[HSE06] RbAlH₂F₂ in P4/mmm: computed minimum direct band gap = 5.72 eV
[r²SCAN] NaMgSb in P4/nmm: computed minimum direct band gap = 1.64 eV
[HSE06] Cs₂PdClF₃ in Amm2: computed minimum direct band gap = 3.90 eV
[HSE06] CaMg₂GaN₃ in P6₃/mmc: computed minimum direct band gap = 1.14 eV
[HSE06] MgMn₂Bi₂ in P3̄m1: computed minimum direct band gap = 0.68 eV
[HSE06] K2SiP2 in Ibam: computed minimum direct band gap = 2.55 eV
[HSE06] RbYSe₂ in R3̄m: computed minimum direct band gap = 3.62 eV
[HSE06] LiInSe in Aem2: computed minimum direct band gap = 1.67 eV